formula; symmetry; system; functional; remark; result
β-BiI; C2/m; neutral I vacancy (site 2 of 2), 24-atom cell, Bi-rich; PET-OMat-S+D3(BJ) (machine-learned potential); -; formation energy 1.05 eV
AgSe4Y5; C2/m, #12; -; PET-MAD-S 1.6 (machine-learned potential); -; formation energy -1.66 eV/atom
AlGaSSeTe; Cc, #9; -; HSE12; -; median energy of the optical transitions 6.672 eV
AuBr4Tl; C2/m, #12; ultrathin sheet, N = 3 layers; r2SCAN; -; ionization potential 6.91 eV
Sr2AgCu3P4; P-4m2; -; PBEsol; -; density of states within about 0.4 eV of the Fermi level 0.335 states/eV per atom
N3Sc2Y (1 0 0); P4/nmm, #129; 8.2-Å-thick slab; PBEsol; -; work function 2.52 eV
GeS3Sn; P2_1/c, #14; ultrathin sheet, layer count 1; LDA; -; electron effective mass 0.72 m_e
Rh4RuV3; Amm2, #38; Ti-for-vanadium substitution (Ti(V)) (site 1 of 3), 1 out of 12; r2SCAN+rVV10; doubtful: it includes the strain energy of another functional's geometry; substitution energy -1.03 eV
IrB; Pnma; (001) surface, 8.1 Å film; SCAN+rVV10; -; calculated band gap 0.00 eV
SnTe4Y2 (0 0 1); C2/m, #12; 13.5-Å-thick slab; PET-MAD-S 1.6 (machine-learned potential); -; surface energy 0.86 J/m2
Cu2O5Y2 (0 1 0); C2/m, #12; 5.8-Å-thick slab; r2SCAN+rVV10+SOC; -; surface energy 1.50 J/m2
V5Pd7; C2/m; (110) surface, 10.3 Å film; PBEsol; -; surface energy 2.50 J/m2